| compound | system | theory | remark | desorption energy of the volatile etch product [eV] |
|---|---|---|---|---|
| β-ZrF4(100) with one added ZrF4 unit | reaction ZrBr* + 3 F* → ZrF3Br(g) at the added Zr atom (originally bonded to 6 F), 1.54 nm² cell | HSE06-D3(BJ)//r2SCAN+rVV10 | not checked against measurements | 1.58 |
| HfF4(100) with one added HfF4 unit | reaction HfH3* + F* → HfH3F(g) at the added Hf atom (originally bonded to 6 F), 1.52 nm² cell | ωB97M-V//r2SCAN+rVV10 | not checked against measurements | 2.69 |
| α-Al2O3(0001) slab with a fluorinated surface holding 15.3 F per nm² | reaction Al(NH2)2* + F* → Al vacancy + AlF(NH2)2(g) at a top Al atom (originally bonded to 3 O and 3 F), A = 1.37 nm² per surface cell | r2SCAN+rVV10 | not checked against measurements; a state may be metastable | 4.97 |
| fivefold-coordinated site on ScF3(100) | reaction Sc(THF)2* + 3 F* → Sc vacancy + ScF3(THF)2(g) at a top Sc atom (originally bonded to 5 F), A = 1.62 nm² per surface cell | HSE06-D3(BJ)//r2SCAN+rVV10 | not checked against measurements; a state may be metastable; includes a rearrangement of the surface; the vacancy's form may be peculiar to r2SCAN+rVV10 | 5.03 |